## rhombohedral LaAlO₃, ruthenium hopping between interstitial positions, q = +1, unpaired electrons: 1
HSE06 results
3D migration energy barrier Em: 2.34 eV

## Ca₂SiO₄ [P2₁/c], (011) facet, CaO termination above Ca
r2SCAN results
surface formation energy: 0.9 J m⁻²

## Ag₂MgSiTe₄ [I4̄2m], (101) facet, half a plane of Mg termination above Te, from the bulk band edges
r2SCAN+rVV10 results
CBM depth below vacuum: 4.5 eV

## LaCuHf₂N₄ [Cmcm], point defect Zr_La
DD-RSH-CAM results
remark: further charges may be stable
(+/0) level relative to the valence band maximum: 1.02 eV
(+/0) level's depth below the conduction band minimum: 0.00 eV

## Ba4YSbO8 [Cmmm], (111) surface, ending in O over 2 Ba, from the bulk band edges
HSE06 results
ionization potential: 4.5 eV

## YPS₄ [I4₁/acd], point defect Zr_Y, Wyckoff site 8a, x = 0, y = 0.25, z = 0.38
HSE06 results
(+/0) level relative to the valence band maximum: 2.24 eV
(+/0) level's depth below the conduction band minimum: 0.97 eV
(0/-) level relative to the valence band maximum: 2.63 eV
(0/-) level's depth below the conduction band minimum: 0.58 eV
(-/3-) level relative to the valence band maximum: 2.89 eV
(-/3-) level's depth below the conduction band minimum: 0.31 eV

## La₂Ni₂In [Pbam], (100) facet, La termination above Ni
r2SCAN results
work function: 2.8 eV

## C₁₂H₈Hg₂I₄N₆ [P1̄], (111) facet, I (out of C₂N₂I) termination above I, Hg, 2 H, H, C₂N₂ (out of C₂N₂I) and CN, from the bulk band edges
r2SCAN+rVV10 results
CBM depth below vacuum: 5.5 eV